DFT results

Compound & Space group & System & Functional & Remark & Result \\
\hline
In2Ga5P7 & Cm & Hf substituting for In (site 2 of 2), 1 in 4 & HSE06 & doubtful: a hybrid seldom loses a moment, so this one has probably kept a false state from its start & calculated widest gap near the Fermi level 1.653 eV; calculated gap between filled and empty levels 0.000 eV; net spin moment of the cell 0.000 μB; largest spin moment on one atom 0.000 μB \\
BaSr2CaSe4 & P2/m & - & PBEsol & - & calculated widest gap near the Fermi level 1.894 eV; calculated gap between filled and empty levels 1.894 eV \\
In$_{3}$As$_{2}$Sb & P6$_{3}$mc & neutral As on the Sb site (As$_\text{Sb}$), cell size N$_{atoms}$ = 36 & SCAN0 & - & calculated widest gap near the Fermi level 0.578 eV; calculated gap between filled and empty levels 0.578 eV \\
InGa$_{2}$P$_{3}$ & Pmn2$_{1}$ & - & r²SCAN & - & calculated widest gap near the Fermi level 1.614 eV; calculated gap between filled and empty levels 1.614 eV \\
alpha-UH2O4 & - & - & HISS & - & calculated widest gap near the Fermi level 4.905 eV; calculated gap between filled and empty levels 4.905 eV \\
Mg$_{2}$HgZn$_{5}$S$_{8}$ & P3m1 & neutral S-site vacancy (V$_\text{S}$) (site 8 of 8), cell size N$_{atoms}$ = 64 & HSE06 & - & calculated widest gap near the Fermi level 2.103 eV; calculated gap between filled and empty levels 2.103 eV \\
PbSn2ZnS4 & P1 & Ga substituting for Zn, 1 in 4 & PBEsol & - & calculated widest gap near the Fermi level 0.544 eV; calculated gap between filled and empty levels 0.000 eV \\
Pb$_{2}$Sn$_{3}$HgS$_{6}$ & P1 & neutral S on the Sn site (S$_\text{Sn}$) (site 1 of 3), cell size N$_{atoms}$ = 36 & SCAN0 & - & calculated widest gap near the Fermi level 1.396 eV; calculated gap between filled and empty levels 1.396 eV \\